compound  symmetry  theory  result
RbAgIBr$_{6}$  Imm2  r2SCAN+rVV10  density of states effective mass of holes 6.3 m0; N$_{v}$ at 300 K 4e+20 cm^-3; spacing between the uppermost valence band and the next one of like spin 0.39 eV
TiSn$_{6}$F$_{16}$ (titanium tin fluoride)  C2/c  r2SCAN+rVV10  density of states effective mass of holes 5.4 m0; N$_{v}$ at 300 K 3.2e+20 cm^-3; ΔE(VB1–VB2) 0.00 eV